| Formula | Space group | System | Method | Minimum optical phonon frequency ω_min at the Γ point (imaginary modes negative) [cm⁻¹] |
|---|---|---|---|---|
| ThPt2Si2 | P4/nmm | - | CHGNet 0.3.0 (machine-learned potential) | 10.66 |
| WMoTe4 | - | 2D slab, -0.8% in-plane biaxial strain | LDA | 76.55 |